Computed values

Task: estimate the transition-state theory on r2SCAN+rVV10 (no better than guessing on published processes) result for the initial uptake of dichlorobis(cyclopentadienyl)hafnium with no inhibitor on bare C54-TiSi2(001) surface relative to amorphous SiO2 (OH density 4.1 nm⁻²) (p_precursor = 10 Pa) (remark: this method missed its lab check on sticking probabilities; first steps on ideal surfaces, not a film's selectivity; one patch of a glass that a learned potential made; the reference surface relaxed to a lower form; the slab has a lower form; this approach missed its lab check on selectivity; uptake on SiO2 may be too low; uptake on TiSi2(001) may be too high).
Answer: log10 of the uptake rate on TiSi2(001) over that on SiO2 (250 °C) 3.0 and log10 of the uptake rate on TiSi2(001) over that on SiO2 (350 °C) 3.6